DFT results

formula	case	functional	remark	result
a-InGaZnO (In:Ga:Zn = 1:3:2)	O atom (neighbours Ga at 1.95 Å (which has 5 O), Zn at 1.96 Å (4 O), Zn at 2.00 Å (4 O), In at 2.20 Å (5 O)), defect-free quenched configuration #3, spectral broadening 1 eV, measured ZnO peak used as the energy calibration standard	r²SCAN with half a core hole	such values missed their lab check; a learned potential made the glass	photon energy at which the O K-edge absorption cross section first reaches 0.25 Mb 532.35 eV; O K-edge absorption centroid position in the 528–548 eV window 539.11 eV; oxygen K-edge absorption peak energy (1st of 3 peaks) 534.6 eV; photon energy of O K-edge absorption peak 2 of 3 537.7 eV; hν at O K-edge XAS peak 3 of 3 540.6 eV
a-InGaZnO$_{4}$ obtained at a quenching rate of 3 K ps⁻¹	O atom (neighbours Ga at 2.02 Å (which has 5 O), In at 2.12 Å (5 O), In at 2.18 Å (6 O), Zn at 2.20 Å (5 O)), defect-free quenched configuration #3, spectral broadening 1 eV, measured ZnO peak used as the energy calibration standard	r²SCAN with half a core hole	such values missed their lab check; a learned potential made the glass	photon energy at which the O K-edge absorption cross section first reaches 0.25 Mb 531.54 eV; O K-edge absorption centroid position in the 528–548 eV window 538.67 eV; oxygen K-edge absorption peak energy (1st of 4 peaks) 533.8 eV; photon energy of O K-edge absorption peak 2 of 4 536.0 eV; hν at O K-edge XAS peak 3 of 4 537.3 eV; oxygen K-edge absorption peak energy (4th of 4 peaks) 540.6 eV
a-InGaZnO (In:Ga:Zn = 4:1:1)	O atom (of a hydroxyl; neighbours In at 2.19 Å (which has 6 O), In at 2.20 Å (6 O); H at 0.983 Å; 0.98 Å from the defect) at interstitial H (charge +1; as a hydroxyl; nearest metals In at 2.4 Å, In at 2.8 Å, In at 2.8 Å, In at 2.9 Å and Ga at 3.0 Å), spectrum broadened by 1 eV, photon energies calibrated using the experimental ZnO peak	LAK with a full core hole on r²SCAN geometries	such values missed their lab check; a learned potential made the glass	photon energy at which the O K-edge absorption cross section first reaches 0.25 Mb 532.93 eV; O K-edge absorption centroid position in the 528–548 eV window 539.08 eV; oxygen K-edge absorption peak energy (1st of 2 peaks) 536.0 eV; photon energy of O K-edge absorption peak 2 of 2 539.0 eV
a-InGaZnO (In:Ga:Zn = 2:1:1)	O atom (neighbours Zn at 1.99 Å (which has 4 O), In at 2.08 Å (5 O), In at 2.08 Å (5 O); 2.75 Å from the defect) at an O vacancy (charge 0; the missing O was bonded to 1 In and 2 Ga; nearest metals Ga at 1.6 Å, Ga at 1.6 Å, In at 2.1 Å, Zn at 3.2 Å and In at 3.2 Å), spectrum broadened by 1 eV, photon energies calibrated using the experimental ZnO peak	r²SCAN with half a core hole	such values missed their lab check; a learned potential made the glass	photon energy at which the O K-edge absorption cross section first reaches 0.25 Mb 530.78 eV; O K-edge absorption centroid position in the 528–548 eV window 537.92 eV; oxygen K-edge absorption peak energy (1st of 3 peaks) 532.7 eV; photon energy of O K-edge absorption peak 2 of 3 535.2 eV; hν at O K-edge XAS peak 3 of 3 537.2 eV
a-InGaZnO (In:Ga:Zn = 5:1:6)	O atom (neighbours Zn at 1.97 Å (which has 5 O), In at 2.04 Å (6 O), In at 2.15 Å (5 O), Zn at 2.41 Å (5 O)), defect-free quenched configuration #4, spectral broadening 1 eV, measured ZnO peak used as the energy calibration standard	r²SCAN with half a core hole	such values missed their lab check; a learned potential made the glass	photon energy at which the O K-edge absorption cross section first reaches 0.25 Mb 531.00 eV; O K-edge absorption centroid position in the 528–548 eV window 538.48 eV; oxygen K-edge absorption peak energy (1st of 4 peaks) 533.8 eV; photon energy of O K-edge absorption peak 2 of 4 535.0 eV; hν at O K-edge XAS peak 3 of 4 541.0 eV; oxygen K-edge absorption peak energy (4th of 4 peaks) 543.8 eV
amorphous In-Ga-Zn oxide (In:Ga:Zn = 5:1:3)	O atom (of a hydroxyl; neighbours Zn at 2.03 Å (which has 4 O), Zn at 2.08 Å (4 O), In at 2.28 Å (6 O); H at 0.996 Å; 1.0 Å from the defect) at interstitial H (charge +1; as a hydroxyl; nearest metals Zn at 2.3 Å, Zn at 2.6 Å, In at 2.6 Å, In at 2.6 Å and Ga at 2.8 Å), 1 eV broadening, energy scale calibrated to ZnO's measured peak	LAK with a full core hole on r²SCAN geometries	such values missed their lab check; a learned potential made the glass	photon energy at which the O K-edge absorption cross section first reaches 0.25 Mb 533.82 eV; O K-edge absorption centroid position in the 528–548 eV window 539.28 eV; energy of the absorption maximum in the single-peaked O K-edge spectrum 538.7 eV
amorphous In-Ga-Zn oxide (In:Ga:Zn = 4:2:3)	O atom (of a hydroxyl; neighbours Zn at 2.03 Å (which has 4 O), Zn at 2.05 Å (5 O), In at 2.26 Å (5 O); H at 0.979 Å; 0.98 Å from the defect) at interstitial H (charge +1; as a hydroxyl; nearest metals Zn at 2.3 Å, Zn at 2.4 Å, Zn at 2.4 Å, In at 2.5 Å and Ga at 3.0 Å), 1 eV broadening, energy scale calibrated to ZnO's measured peak	r²SCAN with a full core hole	such values missed their lab check; a learned potential made the glass	photon energy at which the O K-edge absorption cross section first reaches 0.25 Mb 533.62 eV; O K-edge absorption centroid position in the 528–548 eV window 539.16 eV; oxygen K-edge absorption peak energy (1st of 2 peaks) 537.0 eV; photon energy of O K-edge absorption peak 2 of 2 543.5 eV
amorphous In-Ga oxide (In:Ga = 1:1)	O atom (neighbours Ga at 1.88 Å (which has 5 O), In at 2.05 Å (6 O), In at 2.32 Å (7 O)), defect-free, quenched sample 1, 1 eV broadening, energy scale calibrated to ZnO's measured peak	LAK with a full core hole on r²SCAN geometries	such values missed their lab check; a learned potential made the glass	photon energy at which the O K-edge absorption cross section first reaches 0.25 Mb 531.27 eV; O K-edge absorption centroid position in the 528–548 eV window 538.37 eV; oxygen K-edge absorption peak energy (1st of 2 peaks) 533.2 eV; photon energy of O K-edge absorption peak 2 of 2 538.4 eV